Calculated properties

- gaseous (benzene)(1,3-cyclohexadiene)ruthenium (Ru(C6H6)(chd)), C atom (bonded to H, 2 C and Ru; C-C 1.43 to 1.52 Å, C-Ru 2.16 Å; one of 2 alike), isolated molecule: r2SCAN on r2SCAN+rVV10 geometries ground-state QTAIM charge of C -0.08 e, Bader charge of C with the core hole (hole charge included) -1.10 e
- bare monoclinic HfO2(-111), C atom (bonded to 2 O, and to O and Hf of the surface) of intact adsorbed CO2, coverage 0.76 per nm²: r2SCAN on r2SCAN+rVV10 geometries (remark: less sure, as electrons probably drifted into a level that the hole pulls down) Bader charge of C with the core hole (hole charge included) 0.96 e, change in adsorbate Bader electron population from the ground state to the core-hole state (overestimates electron transfer) 0.88
- adsorbate-free Mo (110) facet, C atom (in CH3; bonded to 3 H, and to 3 Mo of the surface) of the adsorbed product of the step AlMe3 → AlMe2* + Me*, coverage 0.89 per nm²: r2SCAN on r2SCAN+rVV10 geometries (remark: the product may have lower forms) ground-state QTAIM charge of C -0.62 e, Bader charge of C with the core hole (hole charge included) -1.28 e, change in adsorbate Bader electron population from the ground state to the core-hole state (overestimates electron transfer) 0.62
- β-Si3N4(0001) slab terminated by 6.0 NH2 and 6.0 NH per square nanometer of surface, C atom (in C4H10Ga; bonded to 2 H, C and Ga; one of 2 alike) of the adsorbed product of the step N-H* + GaEt3 → N-GaEt2* + C2H6, coverage 0.67 per nm²: r2SCAN on r2SCAN+rVV10 geometries (remark: the product may have lower forms) ground-state QTAIM charge of C -0.34 e, Bader charge of C with the core hole (hole charge included) -1.15 e, change in adsorbate Bader electron population from the ground state to the core-hole state (overestimates electron transfer) 0.20, range of initial-state C 1s core-level shifts among like atoms (max − min) 0.19 eV
- hydroxylated hexagonal La2O3(0001), with 10.0 OH per nm², C atom (in C6H16HfN2; bonded to 2 H, N and C; one of 2 alike) of the adsorbed product of the step O-H* + O-Hf(NEtMe)3* → (O)2Hf(NEtMe)2* + HNEtMe (earlier: Hf(NEtMe)4 binds at O-H and loses NEtMe as HNEtMe), coverage 0.83 per nm²: r2SCAN on r2SCAN+rVV10 geometries (remark: one of several forms of this termination; the surface is metastable, as it has a lower form; the product may have lower forms) ground-state QTAIM charge of C 0.40 e, range of initial-state C 1s core-level shifts among like atoms (max − min) 0.15 eV
- clean α-Al2O3(0001) slab, C atom (in C3H9OSi; bonded to 3 H and O) of reacted SiMe3(OMe) (split into C3H9OSi (on Al and O) and CH3 (on Al)), coverage 0.73 per nm²: r2SCAN on r2SCAN+rVV10 geometries (remark: other products may be lower) ground-state QTAIM charge of C 0.37 e, Bader charge of C with the core hole (hole charge included) -0.61 e, change in adsorbate Bader electron population from the ground state to the core-hole state (overestimates electron transfer) 0.12
- amorphous SiO2 with a surface OH density of 4.1 nm⁻², C atom (in a molecule with no bond to the surface; bonded to 2 H, O and C) of intact adsorbed EtOH, coverage 0.69 per nm²: r2SCAN on r2SCAN+rVV10 geometries (remark: one small patch, and a learned potential made the glass; the surface is metastable, as it has a lower form) ground-state QTAIM charge of C 0.47 e, Bader charge of C with the core hole (hole charge included) -0.59 e, change in adsorbate Bader electron population from the ground state to the core-hole state (overestimates electron transfer) 0.07
- hydroxyl-covered anatase TiO2(001) with a terminal OH density of 4.7 × 10¹⁴ cm⁻², C atom (in C4H12N, which has no bond to the surface; bonded to 3 H and C) of reacted BuNH2 (turned into C4H12N (with H from the slab, with no bond to the surface)), coverage 0.78 per nm²: r2SCAN on r2SCAN+rVV10 geometries (remark: the real surface's full reconstruction is left out; other products may be lower) ground-state QTAIM charge of C 0.02 e, Bader charge of C with the core hole (hole charge included) -1.08 e, change in adsorbate Bader electron population from the ground state to the core-hole state (overestimates electron transfer) 0.04
- adsorbate-free Pt (111) facet, C atom (in C3H9Si; bonded to 3 H and Si; one of 3 alike) of reacted SiMe3Cl (split into C3H9Si (on Pt) and Cl (on Pt)), coverage 0.94 per nm²: r2SCAN on r2SCAN+rVV10 geometries (remark: other products may be lower) ground-state QTAIM charge of C -0.75 e, Bader charge of C with the core hole (hole charge included) -1.40 e, change in adsorbate Bader electron population from the ground state to the core-hole state (overestimates electron transfer) 0.42
- gaseous butylphosphonic acid (BuPO3H2), C atom (bonded to 2 H and 2 C; C-C 1.52 Å), isolated molecule: r2SCAN on r2SCAN+rVV10 geometries ground-state QTAIM charge of C 0.07 e, Bader charge of C with the core hole (hole charge included) -1.07 e
- dimerized (100) surface of Si0.5Ge0.5 with (2×1) periodicity and one hydrogen atom adsorbed on each dimer atom, C atom (in C2H5Zn; bonded to 2 H, C and Zn) of reacted ZnEt2 (split into C2H5Zn (on Ge) and C2H5 (on Si)), coverage 0.82 per nm²: r2SCAN on r2SCAN+rVV10 geometries (remark: one random arrangement of the alloy; other products may be lower; a charge-transfer final state, so the main line may lie higher) Bader charge of C with the core hole (hole charge included) -1.15 e, change in adsorbate Bader electron population from the ground state to the core-hole state (overestimates electron transfer) 0.42
- bare CoSi2(111), ending in a Si-Co-Si trilayer, C atom (bonded to 2 H and 2 C) of intact adsorbed EtCOOH, coverage 0.91 per nm²: r2SCAN on r2SCAN+rVV10 geometries (remark: at best metastable, as a reacted form is lower) ground-state QTAIM charge of C 0.11 e